We ran HSE06 on r2SCAN+rVV10 geometries on an unsupported 8-cation-layer (011) slab cleaved from ferroelectric o-ZrO₂ (Pca21) (polarized along c, with OH⁻ and H⁺ bound to the positive and negative surfaces respectively, each at a coverage of 2 per 38 Å²) (remark: not checked against measurements) and found that its E_rel of the parent crystal (reference: bulk monoclinic P21/c) is 62.7 meV per cation.